| compound | space group | method | remark | highest optical phonon frequency at Γ [cm-1] |
|---|---|---|---|---|
| Hf-Ti-Cu compound HfTi$_3$Cu$_2$ | #99 | DFT (PBEsol) | without LO-TO splitting | 294 |
| Pt-Pd-Ga compound Pt$_3$Pd$_2$Ga | #12 | DFT (PBEsol) | without LO-TO splitting | 246 |
| W-Mo-Cr compound W$_2$Mo$_8$Cr | #12 | MACE-MPA-0 (machine-learned potential) | without LO-TO splitting | 249 |
| Mg5Rh4Pt | P4/mmm | PET-MAD-S 1.6 (machine-learned potential) | without LO-TO splitting | 342 |
| BiCaMg$_2$P | #156 | DFT (PBEsol) | without LO-TO splitting | 291 |
| RuFeIr4 | Pmmm | MACE-MPA-0 (machine-learned potential) | without LO-TO splitting | 200 |
| tetragonal BaPdGeSi₂ | I4mm, #107 | DFT (PBEsol) | without LO-TO splitting | 294 |
| Br$_5$Fr$_2$NbSe | #107 | PET-MAD-S 1.6+D3(BJ) (machine-learned potential) | without LO-TO splitting | 340 |
| CdCl$_2$SSn | #63 | rVV10 | without LO-TO splitting | 318 |
| Ca-Cu-Al compound CaCu$_2$Al | #160 | DFT (PBEsol) | without LO-TO splitting | 299 |
| Ca-Ga-Al compound CaGa$_2$Al$_2$ | #129 | PET-OMat-S (machine-learned potential) | without LO-TO splitting | 336 |
| strontium tin germanide SrSn$_2$Ge$_2$ | #164 | PET-MAD-S 1.6 (machine-learned potential) | without LO-TO splitting | 184 |
| Mn-Fe-Ni compound Mn$_5$Fe$_2$Ni$_3$ | #123 | SevenNet-l3i5 (machine-learned potential) | without LO-TO splitting | 280 |
| Hf-Pt-Cu-Zn compound Hf$_3$PtCu$_2$Zn$_3$ | #189 | DFT (PBEsol) | without LO-TO splitting | 226 |
| GeSeSnTe | #160 | SevenNet-l3i5 (machine-learned potential) | without LO-TO splitting | 163 |
| lanthanum iridium tin antimonide LaIr$_2$SnSb | #129 | MACE-MPA-0 (machine-learned potential) | without LO-TO splitting | 214 |
| Zr-Ga compound Zr$_3$Ga$_7$ | #12 | PET-OMat-S (machine-learned potential) | without LO-TO splitting | 230 |
| PdGaF6 | P-1 | DFT (PBEsol) | without LO-TO splitting | 584 |
| Ni4Au3 | I4/mmm | PET-OMat-S (machine-learned potential) | without LO-TO splitting | 238 |
| Co-Pt-Ni compound Co$_3$Pt$_3$Ni$_2$ | #71 | DFT (PBEsol) | without LO-TO splitting | 247 |
| LiMgH3 | R-3 | DFT (PBEsol) | without LO-TO splitting | 1252 |
| Rh-Pt-Ni compound RhPtNi$_2$ | #119 | DFT (PBEsol) | without LO-TO splitting | 252 |
| Pt-Ag compound Pt$_5$Ag$_6$ | #12 | PET-OMAD-S (machine-learned potential) | without LO-TO splitting | 187 |
| hafnium tantalum silicide HfTaSi | #139 | DFT (PBEsol) | without LO-TO splitting | 364 |
| AsCa$_2$Cu$_2$P | #187 | DFT (PBEsol) | without LO-TO splitting | 279 |
| NaSr3Sb2H | Immm | SevenNet-0 (machine-learned potential) | without LO-TO splitting | 1001 |
| In5GaSe3S3 | Cm | MACE-MPA-0+D3(BJ) (machine-learned potential) | without LO-TO splitting | 293 |
| platinum nickel oxide Pt$_3$NiO$_8$ | #166 | rVV10 | without LO-TO splitting | 582 |
| Ta-Rh-In compound Ta$_2$Rh$_2$In | #139 | DFT (PBEsol) | without LO-TO splitting | 201 |
| sodium lithium strontium phosphide Na$_2$Li$_2$SrP$_2$ | #166 | SevenNet-l3i5 (machine-learned potential) | without LO-TO splitting | 345 |
| Al2BPAs2 | P3m1 | r2SCAN meta-GGA | without LO-TO splitting | 657 |
| Sr-La-Sn compound SrLa$_2$Sn$_2$ | #127 | AM05 | without LO-TO splitting | 150 |